Q: What does PBEsol (partly with r2SCAN force constants) + T-matrix and Boltzmann transport give for Li replacing Si ($\mathrm{Li_{Si}}$) in beta-silicon nitride (charge state -3, free-carrier scattering neglected, directionally averaged) (remark: the same calculation in r2SCAN missed its lab check on dopants that give free carriers; the defect's scattering is probably a little low; this method makes the pure crystal's conductivity far too high; a defect's relative effect may be much too large)?
A: The threshold defect concentration (10% decrease in lattice thermal conductivity κ$_{lat}$, 300 K) is 7.5e+18 per cm³ and the threshold defect concentration (50% decrease in lattice thermal conductivity κ$_{lat}$, 300 K) is 1.1e+20 per cm³.